tetragonal AlB$_2$N$_3$ in I$\bar{4}$m2, +0.5% (001) biaxial strain by SOGGA → total energy per atom referenced to zero strain 0.618 meV/atom, mean biaxial stress (tension positive) 3.012 GPa
CdY3N in Pm-3m by r²SCAN → formation energy per atom -1.0 eV per atom